Calculated properties

hydrogenated amorphous silicon carbonitride (a-SiCN:H, 39 at.% H, Si36N22C28H54 cell), reaction Si-H + H2 → Si-H + H2 of one molecule with one Si-H bond, at one 1.48 Å bond picked as typical, with the attacked Si bonded to 1 H, 1 N and 2 C, and the leaving H to 1 Si, with the molecule beside it, before it reacts by r²SCAN+rVV10 (remark: the glass is a bond-switching model) -> partial charge of the attacked silicon from Bader analysis 2.81 e, atoms-in-molecules (AIM) net charge of the leaving hydrogen -0.67 e, QTAIM charge of the molecule's attacking H atom 0.01 e, net atomic charge of the transferred H from Bader analysis -0.02 e